compound; symmetry; case; theory; remark; result
Ta₂Co; I4/mcm, no. 140; -; GGA-PBEsol; -; lowest optical phonon at the zone centre (negative if imaginary) 99.58 cm⁻¹
AgMn₂InTe₄; I4̄2m, no. 121; -; GGA-PBEsol; -; energy of formation -0.09 eV per atom
ZrMoCN; P6̄, no. 174; -; MACE-MPA-0 (machine-learned potential); -; "shear modulus (Hill average) 61.77 GPa; Young's modulus (Hill average) 169.9 GPa; elastic constant C11 270.8 GPa; elastic constant C12 195.7 GPa; elastic constant C13 182.9 GPa; elastic constant C33 409.3 GPa"
marcasite iron ditelluride; Pnnm, no. 58; 3 GPa; r²SCAN; -; bulk modulus 112 GPa
Nb₂Mo₃Si; Cmmm, no. 65; -; HISS; -; calculated band gap 0.00 eV
Ti2ZrN3; I4/mmm; -; PET-OMAD-S (machine-learned potential); without LO-TO splitting; top optical phonon 598 cm⁻¹
Ca2LaNbO6; C2/m; -; MACE-MPA-0 (machine-learned potential); -; volume 14.7 Å³ per atom
NbMoSi₂; Imm2, no. 44; -; PET-OMat-S (machine-learned potential); -; "shear modulus (Hill average) 65.95 GPa; Young's modulus (Hill average) 175.8 GPa; Poisson's ratio (Hill average) 0.333; longitudinal speed of sound in a polycrystal 6.447 km/s; transverse speed of sound in a polycrystal 3.229 km/s; elastic Debye temperature 427.2 K"
BeCN₂; I4̄m2, no. 119; -; GGA-PBEsol; doubtful; "mean lattice thermal conductivity at 300 K 57.12 W/(m K); lattice thermal conductivity across the c axis at 300 K 63.02 W/(m K); lattice thermal conductivity along the c axis at 300 K 45.31 W/(m K); mean lattice thermal conductivity at 300 K with a single isotope of each element 57.25 W/(m K)"
K2BiF6; P-3m1; -; HSE; doubtful: the average over energy may be far from the value at the Fermi level itself, and can even change the other way; density of states within about 0.4 eV of the Fermi level 0.270 states/eV per atom
VPt; P4/mmm, no. 123; biaxial ε_∥ = +2%, (001) plane; r²SCAN; -; lowest optical phonon at the zone centre (negative if imaginary) 164.7 cm⁻¹
W₂Cu; Fmmm, no. 69; using the W₂Ag cell parameters; GGA-PBEsol; -; "density of states within about 0.2 eV of the Fermi level 0.700 states/eV per atom; mean Fermi velocity 4.788 10⁵ m/s"
Mg₃Al; Fmmm, no. 69; -; rMS-RPBEl; -; density of states within about 0.4 eV of the Fermi level 0.421 states/eV per atom
Zn₄SSe₂Te; R3m, no. 160; -; TM; doubtful: it includes the strain energy of another functional's geometry; energy of formation -0.36 eV per atom
TiMoS4; R3m; -2.4% uniaxial strain along [1-100], other dimensions held; rVV10; -; "density of states within about 0.2 eV of the Fermi level 0.290 states/eV per atom; energy relative to the unstrained cell 6.045 meV/atom; uniaxial stress, positive in tension -4.421 GPa"
EuMgZnAl; F4̄3m, no. 216; 1.5 GPa; GGA-PBEsol; -; volume 20.2 Å³ per atom
Zn2AsBr; I-42d; -; r²SCAN; -; "density 4.756 g/cm³; mean distance to the nearest neighbour 2.453 Å; lattice constant a 5.800 Å; lattice constant c 11.86 Å; mean distance from the As site to its 4 nearest neighbours 2.361 Å"
LiNaGa2S4; I-4; -; revTPSS; -; energy of formation -1.00 eV per atom
LiMgH₃; R3c, no. 161; -; LDA; -; "mean electronic relative permittivity 4.153; long-wavelength refractive index (mean over directions) 2.038; birefringence (extraordinary less ordinary index) 0.016"
WC-type zirconium monotelluride; -; -; r²SCAN; -; lowest optical phonon at the zone centre (negative if imaginary) 197.8 cm⁻¹
Mg2SSe; R-3m; -3% biaxial strain in the (0001) plane, other dimensions held; GGA-PBEsol; -; "energy relative to the unstrained cell 21.34 meV/atom; mean in-plane stress, positive in tension -6.034 GPa"
In₃AlSb₃As; Cm, no. 8; -; SCAN; doubtful: it includes the strain energy of another functional's geometry; energy of formation -0.23 eV per atom
Mg₂Hg₂Se₃Te; R3m, no. 160; (112̄0) biaxial strain, ε_∥ = +2%, ε_⊥ = 0; GGA-PBEsol; -; calculated band gap 0.00 eV
ZrGe; Cmcm; -; GGA-PBEsol; -; volume 18.3 Å³ per atom